Within BEEF-vdW, TiVB₂ in Pmc2₁ is found to have a volume of 9.8 Å³ per atom.
Within r²SCAN, Ta₂TiSiC₄ in P3m1 (+2% biaxial strain in the (10-10) plane) is found to have a volume of 13.2 Å³ per atom.